Computed values

With DFT-HSE06, we obtain for a Ru interstitial defect in diamond cubic Si (charge 0, spin 1, about Td symmetry, nucleus: Si with 4 Si at 2.36 Å, 6.08 Å from the atom with the most spin, mean of 24 alike) a Voronoi spin population of the atom of 0.003 electrons and a PAW-sphere p spin population of the atom of 0.001 electrons.